Computed values

GGA-PBEsol run on trigonal PtPd2 [P-3m1], Co_Pt center, 1/9 substitution (remark: doubtful) finished: density of states N(E) averaged over approximately E_F ± 0.4 eV = 1.497 states/eV per atom, spin polarization P close to the Fermi level = -11.88 %
DFT-LDA run on Sb4Se3Te3 [P2/m], sheet, 1 layer (remark: doubtful) finished: hole conductivity effective mass (directional harmonic mean) = 0.198 m_0
GGA-PBEsol run on cubic BaMg2Tl [Fm-3m] finished: a-axis length = 7.630 Å, theoretical density = 5.837 g cm⁻³, mean NN distance = 3.304 Å, shortest nearest-neighbor distance = 3.304 Å
GGA-PBE run on trigonal Ba3SrMn4O12 [P-3m1] (remark: not the ground state) finished: m_e* = 0.68 m_0